Computed values

Pd at the bcc Mo Σ3(110) twist grain boundary, areal solute density 1/0.84 nm⁻² | DFT (PBEsol) (remark: the same calculation in r2SCAN missed its lab check) | impurity segregation energy from substitutional solution in bulk molybdenum, energetically most favourable site (negative if bound): -0.44 eV
Co at the Mo(110)/TiN(111) coincidence interface with Ti-terminated TiN, Γ = 1/0.98 atoms/nm², 14:13 interface supercell, twisted by 0.8°, TiN lattice strained 0.2% and -2.7% | DFT (PBEsol) (remark: not checked against measurements; an idealized interface, with no sites tried inside the TiN) | impurity segregation energy from substitutional solution in bulk molybdenum, energetically most favourable site (negative if bound): -0.36 eV